DFT results

With r2SCAN+rVV10, we obtain for Cs1 Lu1 Mg1 Se3 (space group Cmcm, no. 63) a Mg–Se nearest-neighbor distance of 2.51 angstrom, a Lu–Se nearest-neighbor distance of 2.84 angstrom and a Cs–Se nearest-neighbor distance of 3.61 angstrom.